Computed values

DFT-r2SCAN predicts that NaCa14B5N15 in P4/m (remark: the magnetic order is undecided) has a highest magnetic moment on any atom of 0.20 μ_B, a magnetization of 0.02 T, an absolute DOS spin polarization at EF of 94 % and an energy of the lowest non-ferromagnetic order relative to the ferromagnetic state of 0.0 meV per magnetic atom.